trigonal Hf$_3$InCN (P$\bar{3}$m1, trigonal) | r2SCAN meta-GGA | C$_{abs}$/V of a small sphere in water (400–700 nm) 16 μm²/μm³ | C$_{abs}$/V of a small sphere in water (700–1350 nm) 5.1 μm²/μm³
Li2BeB2O5 (C2/c) | r2SCAN meta-GGA | effective mass of electrons at an angle of 2° to [101] 0.46 mₑ | effective mass of electrons at an angle of 20° to [10$\bar{1}$] 0.69 mₑ | electron m* (∥ b) 1.2 mₑ